* half-Heusler AsIrTi: LDA calculated bandgap energy 0.86 eV
* α-KrF2 in I4/mmm, at 8 GPa: r2SCAN+rVV10 calculated bandgap energy 2.96 eV
* Al2InZr in #123: r2SCAN calculated bandgap energy 0.00 eV
* Ba2F2FeO2 in #139, constrained to the Sr2FeO2F2 lattice: r2SCAN+rVV10 calculated bandgap energy 0.00 eV
* ZnTl2SnP4 in I-42m: HSE06 calculated bandgap energy 0.57 eV
* Cd3Se4Zn in #160, at 1 GPa: HSE06 calculated bandgap energy 1.60 eV
* IrAg2Co3 in P2/m: r2SCAN calculated bandgap energy 0.00 eV
* KInS2 in P3m1: r2SCAN0 calculated bandgap energy 3.54 eV